Computed values

Compound	Symmetry	System	Method	Electronic density of states near the Fermi level (within about 0.4 eV) [states/eV per atom]
β-cobalt aluminide	-	Ge at the Al position (Ge_Al), on 1 of 16 sublattice sites	DFT-LDA	0.569
Hf₃NbN₄	R3̄m, no. 166	Ta at the Nb position (Ta_Nb), on 1 of 4 sublattice sites	HSE06 hybrid DFT	0.265
Sr2PtNSb	P4/mmm	Sn substituting for Sb, 1 in 6	r2SCAN+SOC	0.294
Y₅ZrSb₆	C2/m, no. 12	-	MGGAC	0.267